DFT results

compound  system  functional  remark  Fermi contact hyperfine constant of ⁷⁵As [MHz]  axial hyperfine interaction parameter b for ⁷⁵As (where A∥ = a + 2b) [MHz]
ZB GaAs  Ga antisite on the As site adjacent to Zn at the Ga position, charge 0, spin 1/2, about Cs symmetry, nucleus: As with 4 Ga at 2.46 to 2.48 Å, 3.77 Å from the atom with the most spin, mean of 2 alike  DD-PBE0 on HSE06 geometries  probably depends on the cell's size; the isotropic part lacks core polarization  17.6  11.0